Computed values

At the PBEsol ΔSCF on r2SCAN+rVV10 geometries level, a surface Zr atom (bonded to 6 O, and to N of the adsorbate; 1.5 Å below the adsorbate-free surface's top heavy atom) beside intact adsorbed NEt3 on surface-hydroxylated m-ZrO₂(-111) (4.5 OH_br/nm²) (areal coverage of 0.75 per square nanometer) (remark: its lab check passed, but had no case like this; its calibration, in a metal, may not carry over; less sure for a transition metal in a compound) shows a binding energy E_b of the zirconium 3d5/2 level with respect to the vacuum level of the surface without adsorbates (calibrated to one measured line) of 185.63 eV.